Simulation summary

According to r²SCAN+rVV10, a surface O atom (bonded to H and Si, and to Al of the adsorbate; donating an H bond to O; level with the adsorbate-free surface's top heavy atom) beside intact adsorbed AlF3 on α-cristobalite SiO2(101) with 4.9 single silanols per nm² (coverage 0.61 per nm²) has a bond length O-H of 0.98 Å, a bond length O-Si of 1.70 Å, a bond length O-Al (to the adsorbate) of 1.88 Å and a hydrogen-bond length from H to its acceptor (donated to O) of 2.17 Å.